| compound | system | method | smallest of the 5 scissile indium–carbon bond distances at the transition state [Å] | longest indium–carbon distance in the transition state among the 5 such bonds broken in the reaction [Å] | TS imaginary frequency (lower bound) [cm^-1] | zero-point correction to the activation energy measured from the separated reactants [eV] |
|---|---|---|---|---|---|---|
| pristine (100) surface of TiN | reaction InCp → In* + C5H5* (InCp = (cyclopentadienyl)indium), 1.16 nm² cell | r2SCAN+rVV10 | 2.61 | 3.73 | 38 | -0.02 |